First-principles data

Formula & Space group & Case & Method & Remark & Result \\
\hline
Ru2Al3 & I4/mmm & antisite disorder, long-range order parameter 0.50, where 1 is ordered and 0 random, begun with parallel moments & GGA-PBEsol & a cell changed shape, which a film might not allow; relaxed without spin & DOS at EF 0.50 states/(eV atom); energy per atom relative to the perfect crystal 0.268 eV atom⁻¹ \\
IrAl & #221 & Ti randomly substituted for Al, 2.8 defects per 100 lattice sites, i.e. 6% of the Al sublattice & GGA-PBEsol & - & DOS at EF 0.29 states/(eV atom) \\
RuAl & Pm-3m & randomly placed Sn atoms on Al sites, 6.1 per 100 lattice sites, or 12% of the Al sites & LDA on PBEsol geometries & - & DOS at EF 0.77 states/(eV atom) \\
HfN (hafnium nitride) & #225 & freestanding [100]-oriented nanowire, 0.62 nm in diameter,, 12 atoms per unit cell, composition Hf₆N₆ & RPBE on rescaled r²SCAN geometries & - & DOS at EF 0.445 states/(eV atom) \\
CuAl₂ (copper dialuminide) & #140 & Ni randomly substituted for Cu, 24.8 defects per 100 lattice sites, i.e. 74% of the Cu sublattice & r²SCAN on PBEsol geometries & - & DOS at EF 0.37 states/(eV atom) \\
W (tungsten) & #229 & unsupported (110) film with a thickness of 1.12 nm, made, 5 layers of atoms, upper face decorated with ordered oxygen adatoms at an areal density of 7 nm⁻² & r²SCAN & - & DOS(EF) normalised by the number of atoms in the conductor 0.528 states/(eV atom) \\
Mo₂N (dimolybdenum nitride) & #141 & freestanding [100]-oriented nanowire, 0.93 nm in diameter,, 24 atoms per unit cell, composition Mo₁₆N₈ & r²SCAN & - & DOS at EF 0.539 states/(eV atom) \\
TiAl (titanium aluminide) & #123 & unsupported (111) film with a thickness of 2.31 nm, made, hkl in the 4-atom cell basis, number of atomic layers = 10 & r²SCAN & a lower magnetic state may have been missed; magnetic here, unlike the bulk, perhaps spuriously; functionals differ widely on its moments & DOS at EF 0.678 states/(eV atom) \\
MoP (molybdenum phosphide) & #187 & unsupported (112̄0) film with a thickness of 1.13 nm, made, 7 layers of atoms, upper face decorated with ordered nitrogen adatoms at an areal density of 5.6 nm⁻² & PBEsol on rescaled r²SCAN geometries & functionals differ widely on its moments & DOS(EF) normalised by the number of atoms in the conductor 0.709 states/(eV atom) \\
Al₃Ti (titanium trialuminide) & #139 & C atoms dispersed at random in the lattice interstices, DO22 structure, 6.2 defects/100 lattice sites & GGA-PBEsol & - & DOS at EF 0.34 states/(eV atom) \\
Ta₂N (ditantalum nitride) & #164 & Ru randomly substituted for Ta, 3.0 defects per 100 lattice sites, i.e. 5% of the Ta sublattice & r²SCAN on PBEsol geometries & - & DOS at EF 0.39 states/(eV atom) \\
Al₃Sc (scandium trialuminide) & #221 & Ti randomly substituted for Sc, 2.9 defects per 100 lattice sites, i.e. 12% of the Sc sublattice & LDA on PBEsol geometries & - & DOS at EF 0.33 states/(eV atom) \\
Co (cobalt) & #194 & freestanding [21̄1̄0]-oriented nanowire, 1.52 nm in diameter,, 43 atoms in one repeat length & r²SCAN on rescaled PBEsol geometries & a lower magnetic state may have been missed & DOS at EF 0.854 states/(eV atom) \\
TiSi₂ (titanium disilicide) & #70 & unsupported (111) film with a thickness of 1.24 nm, made, shortest axis a, longest axis c, slab of 20 atomic planes terminated by Si on both sides, cut 0.28 Å above the next Si plane, top face carrying an ordered Cl layer at 4.4 atoms nm⁻² & RPBE on rescaled r²SCAN geometries & - & DOS(EF) normalised by the number of atoms in the conductor 0.536 states/(eV atom) \\
Al2Sc & Fd-3m & free-standing 0.65 nm thick (111) film, 5 atomic layers, both faces Al-terminated and cut 1.64 Å above the next Sc layer & r²SCAN & - & DOS at EF 0.521 states/(eV atom) \\
Rh (rhodium) & #225 & Zr randomly substituted for Rh, 12.0 defects per 100 lattice sites & GGA-PBEsol & - & DOS at EF 1.1 states/(eV atom) \\
TiSi (titanium monosilicide) & #62 & unsupported (100) film with a thickness of 2.93 nm, made, 36-atomic-layer slab, Ti-terminated on both sides, unrelaxed spacing of 0.86 Å to the subsurface Si layer & PBEsol on rescaled r²SCAN geometries & - & DOS at EF 0.353 states/(eV atom) \\
Pd2Al3 & P-3m1 & free-standing 3 nm thick (10-10) film, 25 atomic layers, both faces Al-terminated & RPBE on rescaled r²SCAN geometries & - & DOS at EF 0.251 states/(eV atom) \\
NiSi & Pnma & free-standing 0.84 nm thick (001) film, 12 atomic layers, both faces Si-terminated and cut 0.59 Å above the next Ni layer & r²SCAN & magnetic here, unlike the bulk, perhaps spuriously; another spin state competes & DOS at EF 0.307 states/(eV atom) \\
OsAl & #221 & unsupported (110) film with a thickness of 2.97 nm, made, 14-layer slab & PBEsol on rescaled r²SCAN geometries & - & DOS at EF 0.726 states/(eV atom) \\
PtAl₂ (platinum dialuminide) & #225 & vacancies created by randomly removing Al atoms, 5.8 defects per 100 lattice sites, i.e. 9% of the Al sublattice & r²SCAN on PBEsol geometries & the lattice partly rebuilt itself on relaxing; a cell changed shape, which a film might not allow & DOS at EF 0.35 states/(eV atom) \\
Au (gold) & #225 & unsupported (111) film with a thickness of 0.71 nm, made, 3 layers of atoms, upper face decorated with ordered oxygen adatoms at an areal density of 6.8 nm⁻² & PBEsol + non-self-consistent spin-orbit coupling on rescaled r²SCAN geometries & partly reconstructed from the ideal cut & DOS(EF) normalised by the number of atoms in the conductor 0.286 states/(eV atom) \\
Ni₂Al₃ & #164 & freestanding [21̄1̄0]-oriented nanowire, 0.85 nm in diameter,, 17 atoms per unit cell, composition Al₁₀Ni₇ & r²SCAN & - & DOS at EF 0.590 states/(eV atom) \\
Ru (ruthenium) & #194 & unsupported (112̄0) film with a thickness of 0.68 nm, made, 5 layers of atoms, upper face decorated with ordered chlorine adatoms at an areal density of 5 nm⁻² & r²SCAN & magnetic here, unlike the bulk, perhaps spuriously; functionals differ widely on its moments & DOS(EF) normalised by the number of atoms in the conductor 1.15 states/(eV atom) \\